Calculated properties

HSE06 + spin-orbit coupling predicts that conduction electrons in monoclinic CuMo2SbO8 (C2/c, monoclinic) has a Seebeck coefficient α for a doping density of 1e+18/cm³ at 900 K of -777 uV/K, a Seebeck coefficient α for a doping density of 1e+19/cm³ at 900 K of -586 uV/K, a Seebeck coefficient α for a doping density of 1e+20/cm³ at 900 K of -388 uV/K and a Seebeck coefficient α for a doping density of 1e+21/cm³ at 900 K of -194 uV/K.

r2SCAN + spin-orbit coupling gives holes in the valence band of trigonal erbium oxyselenide (Er2O2Se) (P-3m1, trigonal) a Seebeck coefficient α for a doping density of 1e+18/cm³ at 900 K of 641 uV/K, a Seebeck coefficient α for a doping density of 1e+19/cm³ at 900 K of 444 uV/K, a Seebeck coefficient α for a doping density of 1e+20/cm³ at 900 K of 252 uV/K and a Seebeck coefficient α for a doping density of 1e+21/cm³ at 900 K of 105 uV/K.

HSE06 + spin-orbit coupling predicts that holes in the valence band of monoclinic lanthanum oxycarbonate (La2O2(CO3)) (C2/c, monoclinic) has a Seebeck coefficient α for a doping density of 1e+18/cm³ at 900 K of 759 uV/K, a Seebeck coefficient α for a doping density of 1e+19/cm³ at 900 K of 560 uV/K, a Seebeck coefficient α for a doping density of 1e+20/cm³ at 900 K of 362 uV/K and a Seebeck coefficient α for a doping density of 1e+21/cm³ at 900 K of 162 uV/K.

r2SCAN + spin-orbit coupling predicts that holes in TaRhSi (Pnma) (remark: The undoped crystal's own electrons and holes change the coefficient by 10 μV/K or more up to 10²¹ per cm³ at 300 K, up to 10²¹ at 600 K and up to 10²¹ at 900 K, and the second set's often at heavier doping and lower temperature too. Those values hang on the overlap, and on giving electrons and holes the same relaxation time. HSE06 gives these bands no gap) has a Seebeck coefficient α for a doping density of 1e+18/cm³ at 900 K of 1 uV/K, a Seebeck coefficient α for a doping density of 1e+19/cm³ at 900 K of 1 uV/K, a Seebeck coefficient α for a doping density of 1e+20/cm³ at 900 K of 3 uV/K and a Seebeck coefficient α for a doping density of 1e+21/cm³ at 900 K of 12 uV/K.

HSE06 + spin-orbit coupling gives electrons in La4N2Te2S (C2/m) a Seebeck coefficient α for a doping density of 1e+18/cm³ at 900 K of -614 uV/K, a Seebeck coefficient α for a doping density of 1e+19/cm³ at 900 K of -449 uV/K, a Seebeck coefficient α for a doping density of 1e+20/cm³ at 900 K of -253 uV/K and a Seebeck coefficient α for a doping density of 1e+21/cm³ at 900 K of -72 uV/K.

r2SCAN + spin-orbit coupling gives conduction electrons in orthorhombic Li3IrH6 (Pnma, orthorhombic) a Seebeck coefficient α for a doping density of 1e+18/cm³ at 900 K of -620 uV/K, a Seebeck coefficient α for a doping density of 1e+19/cm³ at 900 K of -423 uV/K, a Seebeck coefficient α for a doping density of 1e+20/cm³ at 900 K of -231 uV/K and a Seebeck coefficient α for a doping density of 1e+21/cm³ at 900 K of -79 uV/K.

r2SCAN + spin-orbit coupling predicts that holes in the valence band of monoclinic bismuth oxyselenide (Bi2O2Se) (C2/c, monoclinic) (remark: The undoped crystal's own electrons and holes change the coefficient by 10 μV/K or more up to 10¹⁸ per cm³ at 900 K, and the second set's often at heavier doping and lower temperature too. Those values hang on the gap, and on giving electrons and holes the same relaxation time. r2SCAN usually makes a gap too narrow. HSE06 gives these bands a gap of 1.41 eV) has a Seebeck coefficient α for a doping density of 1e+18/cm³ at 900 K of 512 uV/K, a Seebeck coefficient α for a doping density of 1e+19/cm³ at 900 K of 602 uV/K, a Seebeck coefficient α for a doping density of 1e+20/cm³ at 900 K of 408 uV/K and a Seebeck coefficient α for a doping density of 1e+21/cm³ at 900 K of 212 uV/K.

HSE06 + spin-orbit coupling predicts that conduction electrons in trigonal SrIr2P2 (P3221, trigonal) has a Seebeck coefficient α for a doping density of 1e+18/cm³ at 900 K of -76 uV/K, a Seebeck coefficient α for a doping density of 1e+19/cm³ at 900 K of -149 uV/K, a Seebeck coefficient α for a doping density of 1e+20/cm³ at 900 K of -308 uV/K and a Seebeck coefficient α for a doping density of 1e+21/cm³ at 900 K of -154 uV/K.